Compound & Space group & Case & Functional & Remark & Result \\
\hline
ZrHfO4 & Pc, #7 & V(O)-V(Zr) pair, 2Hf+1Zr-coordinated O site (mean 2.11 Å), net spin polarization 1 μB in the +1 charge state and 0 μB in the 0 charge state, 0 state taken in its metastable configuration & DFT-r2SCAN & such values missed their lab check & effective phonon energy (charge +1, along the +1/0 configuration coordinate) 34 meV; relaxation energy (charge 0, from the geometry of charge +1) 1.46 eV; Huang Rhys factor (charge 0, from the geometry of charge +1) 35; effective phonon energy (charge 0, along the +1/0 configuration coordinate) 37 meV; emission width at 0 K (electron capture at charge +1) 0.59 eV \\
anatase TiO2 & - & Mn(Ti), net magnetization 2 μB (q = +1), 3 μB (q = 0) & DFT-r2SCAN & the same atoms are lower as another defect; the spin is unsure; may be a broken-symmetry spin state; such values missed their lab check & effective phonon energy (charge +1, along the +1/0 configuration coordinate) 33 meV; relaxation energy (charge 0, from the geometry of charge +1) 1.00 eV; Huang Rhys factor (charge 0, from the geometry of charge +1) 19; effective phonon energy (charge 0, along the +1/0 configuration coordinate) 45 meV; emission width at 0 K (electron capture at charge +1) 0.54 eV \\
rutile SnO2 & - & S(O), net magnetization 1 μB (q = +1), 0 μB (q = 0) & DFT-r2SCAN & one charge is never the lowest (negative U); such values missed their lab check & effective phonon energy (charge +1, along the +1/0 configuration coordinate) 21 meV; relaxation energy (charge 0, from the geometry of charge +1) 0.77 eV; Huang Rhys factor (charge 0, from the geometry of charge +1) 27; effective phonon energy (charge 0, along the +1/0 configuration coordinate) 21 meV; emission width at 0 K (electron capture at charge +1) 0.42 eV \\
A-La2O3 & - & Ni(La), net magnetization 6 μB (q = +3), 5 μB (q = +2) & DFT-r2SCAN & the same atoms are lower as another defect; the spin is unsure; one charge would lose its carrier to a band; such values missed their lab check & effective phonon energy (charge +3, along the +3/+2 configuration coordinate) 11 meV; relaxation energy (charge +2, from the geometry of charge +3) 0.67 eV; Huang Rhys factor (charge +2, from the geometry of charge +3) 34; effective phonon energy (charge +2, along the +3/+2 configuration coordinate) 13 meV; emission width at 0 K (electron capture at charge +3) 0.34 eV \\
monoclinic ZrO2 & P21/c, #14 & Be(Zr), net magnetization 1 μB (q = -1), 0 μB (q = -2) & DFT-r2SCAN & it has rearranged away from the named sites; one charge is never the lowest (negative U); such values missed their lab check & effective phonon energy (charge -1, along the -1/-2 configuration coordinate) 31 meV; relaxation energy (charge -2, from the geometry of charge -1) 1.23 eV; Huang Rhys factor (charge -2, from the geometry of charge -1) 27; effective phonon energy (charge -2, along the -1/-2 configuration coordinate) 40 meV; emission width at 0 K (electron capture at charge -1) 0.62 eV \\
AlN & - & Mg(Al)-H(i) pair, net magnetization 1 μB (q = +1), 0 μB (q = 0) & DFT-HSE06 & such values missed their lab check & effective phonon energy (charge +1, along the +1/0 configuration coordinate) 49 meV; relaxation energy (charge 0, from the geometry of charge +1) 0.79 eV; Huang Rhys factor (charge 0, from the geometry of charge +1) 11; effective phonon energy (charge 0, along the +1/0 configuration coordinate) 63 meV; emission width at 0 K (electron capture at charge +1) 0.59 eV \\
beta-Si3N4 & P63/m, #176 & Al(Si)-C(Si) pair, net magnetization 2 μB (q = +1), 1 μB (q = 0) & DD-r2SCAN & the same atoms are lower as another defect; such values missed their lab check & effective phonon energy (charge +1, along the +1/0 configuration coordinate) 50 meV; relaxation energy (charge 0, from the geometry of charge +1) 1.00 eV; Huang Rhys factor (charge 0, from the geometry of charge +1) 17; effective phonon energy (charge 0, along the +1/0 configuration coordinate) 50 meV; emission width at 0 K (electron capture at charge +1) 0.62 eV \\
GaAs & - & Be(Ga)-V(Ga) pair, net magnetization 0 μB (q = 0), 1 μB (q = -1), metastable geometry for q = -1 & DD-r2SCAN & the same atoms are lower as another defect; the spin is unsure; may be a broken-symmetry spin state; such values missed their lab check & effective phonon energy (charge 0, along the 0/-1 configuration coordinate) 10 meV; relaxation energy (charge -1, from the geometry of charge 0) 0.21 eV; Huang Rhys factor (charge -1, from the geometry of charge 0) 17; effective phonon energy (charge -1, along the 0/-1 configuration coordinate) 12 meV; emission width at 0 K (electron capture at charge 0) 0.08 eV \\
3C-SiC & F-43m & Sc on Si's site, net spin 0 μB at charge +1 and 1 μB at charge 0 & DFT-HSE06 & the spin is unsure; may be a broken-symmetry spin state; such values missed their lab check & effective phonon energy (charge +1, along the +1/0 configuration coordinate) 45 meV; relaxation energy (charge 0, from the geometry of charge +1) 0.41 eV; Huang Rhys factor (charge 0, from the geometry of charge +1) 7.6; effective phonon energy (charge 0, along the +1/0 configuration coordinate) 47 meV \\
orthorhombic HfO2 & Pca21, #29 & N(O), O site with 4 Hf ligands, mean bond length 2.18 Å, net spin moment 0 μB when the charge is +7 and 1 μB when it is +6 & DFT-r2SCAN & it has rearranged away from the named sites; one charge is never the lowest (negative U); an unsure charge correction; one vibration describes it poorly; a lower structure may be missing; such values missed their lab check & effective phonon energy (charge +7, along the +7/+6 configuration coordinate) 47 meV; effective phonon energy (charge +6, along the +7/+6 configuration coordinate) 23 meV \\
ZnO & - & Cu(Zn), net magnetization 2 μB (q = +1), 1 μB (q = 0) & DFT-r2SCAN & such values missed their lab check & effective phonon energy (charge +1, along the +1/0 configuration coordinate) 26 meV; relaxation energy (charge 0, from the geometry of charge +1) 0.43 eV; Huang Rhys factor (charge 0, from the geometry of charge +1) 10; effective phonon energy (charge 0, along the +1/0 configuration coordinate) 31 meV; emission width at 0 K (electron capture at charge +1) 0.35 eV \\
hafnon (HfSiO4) & - & Sn(Hf), net magnetization 1 μB (q = +1), 0 μB (q = 0) & HISS & such values missed their lab check & effective phonon energy (charge +1, along the +1/0 configuration coordinate) 31 meV; relaxation energy (charge 0, from the geometry of charge +1) 1.74 eV; Huang Rhys factor (charge 0, from the geometry of charge +1) 47; effective phonon energy (charge 0, along the +1/0 configuration coordinate) 33 meV; emission width at 0 K (electron capture at charge +1) 0.62 eV \\